{"formula": "bixbyite indium(III) oxide", "sg": "Ia-3", "case": "substitutional ruthenium impurity at the indium site (Ru_In), on the In site with 6 O neighbours at a mean 2.18 Å, net spin 3 μB at charge +2 and 2 μB at charge +1", "xc": "r²SCAN", "remark": "the host also self-traps holes; such energies were too low in their lab check", "classical (Franck-Condon) emission energy for radiative hole capture at charge +1 [eV]": 0.35, "vertical absorption energy for exciting a valence band electron to the defect at charge +2 [eV]": 1.57}
{"formula": "monoclinic HfO2", "sg": "P21/c", "case": "Mg on Hf's site next to a vacancy of O, on the O site with 3 Hf neighbours at a mean 2.08 Å, net spin 1 μB at charge +1 and 0 μB at charge 0", "xc": "DD-r2SCAN", "remark": "one charge is never the lowest (negative U); such values missed their lab check", "vertical emission energy for radiative capture of an electron by the defect in charge state +1 [eV]": 3.75}
{"formula": "diamond cubic silicon", "case": "antimony-arsenic pair (Sb_Si–As_Si), net spin 0 μB at charge +2 and 1 μB at charge +1", "xc": "DD-r2SCAN", "remark": "the pair isn't bound at some charges; such values missed their lab check", "vertical emission energy for radiative capture of an electron by the defect in charge state +2 [eV]": 0.38, "Franck-Condon photoionization energy for electron release from charge +1 [eV]": 0.54, "classical (Franck-Condon) emission energy for radiative hole capture at charge +1 [eV]": 0.61, "vertical absorption energy for exciting a valence band electron to the defect at charge +2 [eV]": 0.77}
{"formula": "beta-Ga2O3", "sg": "C2/m", "case": "vacancy of Ga next to interstitial H, on the Ga site with 4 O neighbours at a mean 1.84 Å, net spin 2 μB at charge +2 and 1 μB at charge +1", "xc": "HSE06", "remark": "the same atoms are lower as another defect; such energies were too low in their lab check", "vertical emission energy for radiative capture of an electron by the defect in charge state +2 [eV]": 0.49}
{"formula": "zinc-blende AlAs", "sg": "F-43m", "case": "Al on As's site, net spin 3 μB at charge +1 and 2 μB at charge 0", "xc": "HSE06", "remark": "such energies were too low in their lab check", "vertical emission energy for radiative capture of an electron by the defect in charge state +1 [eV]": 1.03, "Franck-Condon photoionization energy for electron release from charge 0 [eV]": 1.62, "classical (Franck-Condon) emission energy for radiative hole capture at charge 0 [eV]": 0.46, "vertical absorption energy for exciting a valence band electron to the defect at charge +1 [eV]": 1.06}
{"formula": "4H-SiC", "sg": "P63mc", "case": "Ga on Si's site next to a vacancy of Si, on the hexagonal site of Si and the hexagonal site of Si, net spin 1 μB at charge 0 and 2 μB at charge -1, in a metastable form at charge -1", "xc": "HISS", "remark": "the same atoms are lower as another defect; may be a broken-symmetry spin state; the spin is unsure; the pair isn't bound at some charges; such values missed their lab check", "vertical emission energy for radiative capture of an electron by the defect in charge state 0 [eV]": 2.44, "Franck-Condon photoionization energy for electron release from charge -1 [eV]": 3.20, "classical (Franck-Condon) emission energy for radiative hole capture at charge -1 [eV]": 0.48, "vertical absorption energy for exciting a valence band electron to the defect at charge 0 [eV]": 1.24}
{"formula": "HZO", "sg": "Pc", "case": "substitutional nitrogen impurity at the oxygen site (N_O), on the O site with 2 Hf + 1 Zr neighbours at a mean 2.11 Å, net spin 1 μB at charge +2 and 0 μB at charge +1, in a metastable form at charge +2", "xc": "HSE06", "remark": "the host also self-traps holes; such energies were too low in their lab check", "classical (Franck-Condon) emission energy for radiative hole capture at charge +1 [eV]": 0.27, "vertical absorption energy for exciting a valence band electron to the defect at charge +2 [eV]": 3.02}
{"formula": "w-aluminum nitride", "case": "hydrogen-boron pair (H_i–B_Al), net spin 1 μB at charge 0 and 0 μB at charge -1, in a metastable form at charge 0", "xc": "HSE06", "remark": "one charge is never the lowest (negative U); such energies were too low in their lab check", "vertical emission energy for radiative capture of an electron by the defect in charge state 0 [eV]": 2.86, "Franck-Condon photoionization energy for electron release from charge -1 [eV]": 4.54, "classical (Franck-Condon) emission energy for radiative hole capture at charge -1 [eV]": 1.06, "vertical absorption energy for exciting a valence band electron to the defect at charge 0 [eV]": 2.73}
{"formula": "corundum (aluminum oxide)", "case": "substitutional magnesium impurity at the aluminum site (Mg_Al), net spin 1 μB at charge 0 and 0 μB at charge -1", "xc": "HSE06", "remark": "such energies were too low in their lab check", "vertical emission energy for radiative capture of an electron by the defect in charge state 0 [eV]": 5.91, "vertical absorption energy for exciting a valence band electron to the defect at charge 0 [eV]": 2.20}
{"formula": "beta-silicon nitride", "sg": "P63/m", "case": "carbon-carbon pair (C_Si–C_Si), net spin 0 μB at charge 0 and 1 μB at charge -1, in a metastable form at charge 0", "xc": "DD-r2SCAN", "remark": "one charge is never the lowest (negative U); the pair isn't bound at some charges; such values missed their lab check", "vertical emission energy for radiative capture of an electron by the defect in charge state 0 [eV]": 2.66, "Franck-Condon photoionization energy for electron release from charge -1 [eV]": 4.62, "classical (Franck-Condon) emission energy for radiative hole capture at charge -1 [eV]": 2.33, "vertical absorption energy for exciting a valence band electron to the defect at charge 0 [eV]": 4.29}
{"formula": "wurtzite gallium nitride", "case": "fluorine-iron pair (F_i–Fe_Ga), net spin 3 μB at charge +1 and 4 μB at charge 0, in a metastable form at charge +1", "xc": "HSE06", "remark": "the same atoms are lower as another defect; the pair isn't bound at some charges; one charge would lose its carrier to a band; such energies were too low in their lab check", "vertical emission energy for radiative capture of an electron by the defect in charge state +1 [eV]": 2.89, "vertical absorption energy for exciting a valence band electron to the defect at charge +1 [eV]": 0.32}
{"formula": "zinc-blende gallium arsenide", "case": "substitutional bismuth impurity at the gallium site (Bi_Ga), net spin 1 μB at charge +1 and 0 μB at charge 0", "xc": "HISS", "remark": "such values missed their lab check", "vertical emission energy for radiative capture of an electron by the defect in charge state +1 [eV]": 0.63, "Franck-Condon photoionization energy for electron release from charge 0 [eV]": 0.86, "classical (Franck-Condon) emission energy for radiative hole capture at charge 0 [eV]": 0.86, "vertical absorption energy for exciting a valence band electron to the defect at charge +1 [eV]": 1.09}